Simulation summary

[B3LYP-D4/C-PCM with 12 explicit outer waters] [B(C6H6O7)(OH)(H2O)] in water, tetrahedral, singlet, ligand bound by 1 alcohol O and 1 carboxyl O, protonated at carboxyl O ×2; ligand, in any protonation state: citrate: mean bond length from B to the ligand's alcohol O = 1.463 Å, mean boron–carboxyl oxygen bond length = 1.517 Å, ⟨r(B–OOH)⟩ = 1.413 Å, mean B–O(aqua) distance = 1.516 Å, number of solute–outer water hydrogen bonds with the solute as donor = 4, number of H-bonds accepted from outer-shell waters = 5